DFT results

According to hybrid DFT (HSE06), K4NiPtC4 [P-3m1] has a calculated bandgap of 1.30 eV.
According to hybrid DFT (HSE06), LiMg2GaTe4 [Pmn21] has a calculated bandgap of 2.61 eV.